Calculated properties

r2SCANh run on AgB3S5 (P1) finished: enthalpy of formation = -0.3 eV per atom